First-principles data

Task: estimate the HISS result for trigonal Au₆La₂Zn (P3̄m1).
Answer: lowest optical phonon at the zone centre (negative if imaginary) 45.95 cm⁻¹

Task: estimate the HSE06 result for thoreaulite (O₆SnTa₂) (-4.5% biaxial strain parallel to (010)).
Answer: computed smallest direct gap 2.851 eV, hole mass (harmonic mean over directions) 0.967 m_e, energy relative to the unstrained cell 36.65 meV/atom and mean in-plane stress, positive in tension -10.38 GPa

Task: estimate the PET-OMat-S (machine-learned potential) result for rhombohedral Ba₂Lu₄O₉Sr (R32) (under an applied pressure of 15 GPa).
Answer: volume 14.4 Å³/atom

Task: estimate the PET-MAD-S 1.6+D3(BJ) (machine-learned potential) result for monoclinic Ga₄In₂SeTe₅ (Cm) (+3% equibiaxial strain in (010), other strain components zero).
Answer: energy relative to the unstrained cell 8.350 meV/atom and mean in-plane stress, positive in tension 1.339 GPa

Q: What does PET-OMat-S (machine-learned potential) give for Mn4Pt2CuAg (C222) (+1% biaxial strain in the (001) plane)?
A: The volume is 15.1 Å³/atom.

Task: estimate the MACE-MPA-0 (machine-learned potential) result for orthorhombic CuPPtTe₂ (Cmc2₁).
Answer: lowest optical phonon at the zone centre (negative if imaginary) 50.19 cm⁻¹

Task: estimate the LDA (VWN) result for trigonal AsB₃Sb₂ (P3m1).
Answer: computed band gap 0.69 eV

Q: What does r2SCAN give for cubic AgCl₆Cs₂Rh (Fm3̄m)?
A: The onset of strong absorption (10 per μm) is 2.246 eV, the reflectance at 589 nm is 26.28 %, the refractive index at 589 nm is 3.101, the extinction coefficient at 589 nm is 0.079, the refractive index at 193 nm is 1.516 and the extinction coefficient at 193 nm is 0.122.

Task: estimate the r2SCAN result for GdAgS2 (R-3m).
Answer: energy of formation -1.50 eV/atom

Q: What does PBEsol give for tetragonal La₃N₆Ni₂ (I4/mmm) (under an applied pressure of 3 GPa) (remark: doubtful: the average over energy may be far from the value at the Fermi level itself, and can even change the other way)?
A: The density of states within about 0.4 eV of the Fermi level is 0.656 states/eV per atom.

Q: What does r²SCAN+rVV10 give for cubic Fe₇Rh (Fm3̄m)?
A: The energy of formation is 0.06 eV/atom.

Task: estimate the r²SCAN+SOC result for tetragonal CdMgPd₂Sr (I4̄m2).
Answer: density of states within about 0.2 eV of the Fermi level 0.363 states/eV per atom